Calculated properties

Crystal, Space group, System, Theory, Surface energy σ [J/m2]
ErPd3Zn2, "P63/mmc, #194", (10-13) slab, r²SCAN, 1.39